DFT results

## SmAsTe [Pnma]
r2SCAN+rVV10 results
⟨q_Bader⟩(Sm): 1.67 e
⟨q_Bader⟩(As): -0.61 e
⟨q_Bader⟩(Te): -1.05 e

## La10Ge3Sb3 [P-62m]
r2SCAN meta-GGA results
⟨q_Bader⟩(La): 1.14 e
⟨q_Bader⟩(Ge): -1.93 e
⟨q_Bader⟩(Sb): -1.81 e

## Ir2Ba [P6/mmm]
r2SCAN meta-GGA results
⟨q_Bader⟩(Ba): 1.33 e
⟨q_Bader⟩(Ir): -0.67 e

## ZrYSr2As4 [P2/m]
r2SCAN+rVV10 results
⟨q_Bader⟩(Sr): 1.40 e
⟨q_Bader⟩(Y): 1.80 e
⟨q_Bader⟩(Zr): 1.84 e
⟨q_Bader⟩(As): -1.61 e

## Ta4SnCo2Se12 [C2/m]
r2SCAN+rVV10 results
⟨q_Bader⟩(Co): 0.23 e
⟨q_Bader⟩(Sn): 0.73 e
⟨q_Bader⟩(Ta): 1.74 e
⟨q_Bader⟩(Se): -0.68 e

## SrZn2In3 [C2/m]
r2SCAN meta-GGA results
⟨q_Bader⟩(Sr): 1.37 e
⟨q_Bader⟩(Zn): -0.38 e
⟨q_Bader⟩(In): -0.20 e

## GdPtGe2 [Immm]
r2SCAN meta-GGA results
⟨q_Bader⟩(Gd): 1.62 e
⟨q_Bader⟩(Pt): -1.32 e
⟨q_Bader⟩(Ge): -0.15 e

## Cs2NaCo(CN)6 [P21/c]
r2SCAN meta-GGA results
⟨q_Bader⟩(Cs): 0.91 e
⟨q_Bader⟩(Na): 0.90 e
⟨q_Bader⟩(Co): 1.01 e
⟨q_Bader⟩(C): 0.85 e
⟨q_Bader⟩(N): -1.47 e

## MgPtAl3 [P21/m]
r2SCAN meta-GGA results
⟨q_Bader⟩(Mg): 1.51 e
⟨q_Bader⟩(Pt): -4.43 e
⟨q_Bader⟩(Al): 0.97 e

## Ru5TaZr4 [P4/mmm]
r2SCAN meta-GGA results
⟨q_Bader⟩(Zr): 1.54 e
⟨q_Bader⟩(Ta): 1.23 e
⟨q_Bader⟩(Ru): -1.48 e

## AlMo6Ge [Pm-3]
r2SCAN meta-GGA results
⟨q_Bader⟩(Mo): -0.09 e
⟨q_Bader⟩(Al): 1.21 e
⟨q_Bader⟩(Ge): -0.66 e

## Cu6Y2Ca [P6/mmm]
r2SCAN meta-GGA results
⟨q_Bader⟩(Ca): 1.37 e
⟨q_Bader⟩(Y): 1.69 e
⟨q_Bader⟩(Cu): -0.79 e

## Y3FeCo8 [R-3m]
r2SCAN meta-GGA results
⟨q_Bader⟩(Y): 1.54 e
⟨q_Bader⟩(Fe): -0.44 e
⟨q_Bader⟩(Co): -0.52 e

## La2SrO4 [Fd-3m]
r2SCAN meta-GGA results
⟨q_Bader⟩(Sr): 1.61 e
⟨q_Bader⟩(La): 2.07 e
⟨q_Bader⟩(O): -1.44 e

## hexagonal close-packed technetium
r2SCAN meta-GGA results
⟨q_Bader⟩(Tc): 0.00 e

## C12H28N12O2 [P-1]
r2SCAN+rVV10 results
⟨q_Bader⟩(C): 0.48 e
⟨q_Bader⟩(H): 0.11 e
⟨q_Bader⟩(O): -1.19 e
⟨q_Bader⟩(N): -0.55 e